First-principles data

BaGe2Cl6 (No. 12); vdW-DF-cx; density 3.17 g/cm3; formation energy with respect to competing phases 30 meV atom⁻¹
CuGaS2 doped to 10^20.4 cm⁻³ with zinc and prepared at a growth temperature of 900 °C, a copper share of 1 and an anion share of 1; our DFT code (r²SCAN); dopant supersaturation -0.240 eV
Mg in Al6Ga30N36; VASP (PBE+U); defect level position above E_v 0.3806 eV; log₁₀ of the hole capture rate constant -4.55 cm³/s; emitted photon energy hν 2.81 eV; radiative electron capture rate constant 0.707 10⁻¹³ cm³/s
LaGeI (No. 164); r²SCAN+rVV10; density 5.78 g/cm3; formation energy with respect to competing phases 9 meV atom⁻¹; atomisation energy per atom 4.54 eV atom⁻¹; electronic DOS g(E_F) 0.36 per eV per atom
VPbO3Cl (No. 12), (001) slab; HSE06, with the vacuum from r²SCAN+rVV10; HSE06 ionisation potential (IP) 7.57 eV; HSE06 electron affinity of the most stable surface 4.89 eV
C in Si(001) at +2.4% strain under Sb at Δμ = −0.42 eV; our DFT code (r²SCAN); excess surface free energy per unit area 0.708 J m-2; Δμ at which the surface clears -1.13 eV; mean surface stress τ 0.0752 N/m; distance in Δμ to the closest phase boundary 0.68 eV
lanthanum cuprate (No. 64); r²SCAN; density 7.07 g/cm3; formation energy with respect to competing phases 25 meV atom⁻¹; atomisation energy per atom 6.15 eV atom⁻¹; vs observed: density 7.03 g/cm³ (single crystal, annealed in N2)
ZrPd2Te4 (No. 164); r²SCAN+rVV10; calculated band-gap energy 0.00 eV
AgBaGe (No. 194), (10-12) slab; r²SCAN; work function φ 3.32 eV
SnPbTe2 (No. 166), (0001) slab; r²SCAN+rVV10; E_surf 0.40 J m-2
GaZnON (No. 156); HSE; mean atomic volume 11.6 A^3/atom
InNi4Ac (No. 65); r²SCAN; density 9.71 g/cm3; atomisation energy per atom 4.29 eV atom⁻¹; electronic DOS g(E_F) 0.428 per eV per atom